DFT results

According to PBE, the Ta-W-Al compound TaWAl (space group P-6m2) (remark: without LO-TO splitting) has a highest zone-center phonon of 253 cm⁻¹.

According to PBEsol, O4SiSn (space group Cmmm) (ε_biax = +0.8% in the (001) plane) (remark: without LO-TO splitting) has a highest zone-center phonon of 811 cm⁻¹.

At the PBEsol level, the gallium aluminum nitride GaAlN2 (space group P3m1) (ε_biax = -0.5% in the (0001) plane) (remark: without LO-TO splitting) shows a highest zone-center phonon of 704 cm⁻¹.

At the r²SCAN level, γ-TiAl (space group P4/mmm) (remark: without LO-TO splitting) shows a highest zone-center phonon of 316 cm⁻¹.

At the MACE-MPA-0+D3(BJ) (machine-learned potential) level, InAlO3 (space group R3c) (remark: without LO-TO splitting) shows a highest zone-center phonon of 673 cm⁻¹.

According to SevenNet-0 (machine-learned potential), the strontium bismuth niobium oxide Sr2BiNbO6 (space group P4/mmm) (remark: without LO-TO splitting) has a highest zone-center phonon of 699 cm⁻¹.

According to SevenNet-l3i5 (machine-learned potential), GaNO4 (space group P3221) (remark: without LO-TO splitting) has a highest zone-center phonon of 1075 cm⁻¹.

In experiments on unstrained Cs2SnBr6 (Fm-3m), the highest zone-centre phonon is 222 cm⁻¹ (298 K, nu3 (t1u) mode). According to PET-MAD-S 1.6 (machine-learned potential), vacancy-ordered double perovskite Cs2SnBr6 (space group Fm-3m) (on the lattice of Cs2SnCl6) (remark: without LO-TO splitting) has a highest zone-center phonon of 218 cm⁻¹.